CdMgO2 (space group R3m) by HSE06 => electron effective mass 0.28 mₑ
ZnSr2O2Br2 (space group C2/m) by HSE06 => electron effective mass 0.36 mₑ
ScSb3SeTe5 (space group Pm) by rVV10 => electron effective mass 0.22 mₑ
Sc2InF7 (space group Cmmm) by r2SCAN => electron effective mass 2.49 mₑ
Fr2KIBr2 (space group C2/m) by mBEEF => electron effective mass 0.39 mₑ
CsHS3 (space group P2_1) by PBEsol => electron effective mass 0.98 mₑ
AuLiBa2O4 (space group P4/mmm) by SCAN+rVV10 => electron effective mass 0.36 mₑ
CuCs4KO2Se (space group P4/mmm) by PBEsol+U => electron effective mass 0.43 mₑ
Al4BNP4 (space group R3m) by TM (remark: doubtful) => electron effective mass 0.26 mₑ
LaLiTe2 (space group P-3m1) by PBEsol+D3(BJ)+SOC => electron effective mass 0.53 mₑ
CdYAsSe (space group R3m) by HSE06 => electron effective mass 0.19 mₑ
AlZnScO4 (space group R3m) by TASK => electron effective mass 0.49 mₑ